Calculated properties

Compound; Space group; Case; measured; Theory; Remark; E_surf [J m⁻²]
BeSnAs2; R3m, #160; (11-20) surface plane, slab thickness = 4.0 Å; -; BLYP+D3(BJ); -; 0.9
TiTaRu4Al2; R-3m; (11-20) surface, 4.3 Å film; -; GGA-PBEsol; -; 2.7
TaSi3C4; P3m1, #156; (11-20) surface plane, slab thickness = 4.7 Å; -; GGA-PBE; doubtful: it includes the strain energy of another functional's geometry; 2.3
CoAl3; Pm-3m, #221; (111) surface plane, slab thickness = 10.9 Å; -; GGA-PBEsol; -; 1.0
L10 NiPt; P4/mmm, #123; (110) surface plane, slab thickness = 5.8 Å; -; SevenNet-l3i5 (machine-learned potential); -; 2.0
Ta2O5; Pmmn, #59; (010) surface plane, slab thickness = 13.1 Å; -; GGA-PBE; -; 0.6
Fe; Fm-3m, #225; (111) surface plane, slab thickness = 7.9 Å; Fe (phase not stated): mean surface energy 1.95 J/m² (crystal-vapour); GGA-PBEsol; doubtful; 3.2
Al2Cu; P2/m, #10; (001) surface plane, slab thickness = 13.1 Å; -; r2SCAN+rVV10; doubtful: it includes the strain energy of another functional's geometry; 1.2
NbReSi; P-62m; (10-10) surface, 17.7 Å film; -; CHGNet 0.3.0 (machine-learned potential); -; 1.3
ordered Ta0.5Nb0.5Al3; C2/m, #12; (010) surface plane, slab thickness = 9.6 Å; -; GGA-PBE; -; 2.0
Ni2CuSn; Ama2, #40; (100) surface plane, slab thickness = 4.3 Å; -; MACE-MPA-0 (machine-learned potential); -; 1.1
ReRu3; P63/mmc, #194; (0001) surface plane, slab thickness = 4.3 Å; -; r²SCAN; doubtful: it includes the strain energy of another functional's geometry; 2.7
delta′-NbN; -; (11-20) surface plane, slab thickness = 8.9 Å; -; GGA-PBE; -; 2.5
NbAs; I41md; (100) surface, 6.9 Å film; -; GGA-PBEsol; -; 2.5
γ-TiCu; P4/nmm; (001) surface, 17.5 Å film; -; GGA-PBEsol; -; 2.7
FeSi-type RuSi; P213; (001) surface, 7.0 Å film; -; PET-OMat-S (machine-learned potential); -; 2.1